At the PW91 level, NiIr₂VSi₄ (space group P4/mmm, #123) (remark: doubtful: it includes the strain energy of another functional's geometry) shows a formation energy of -0.28 eV per atom.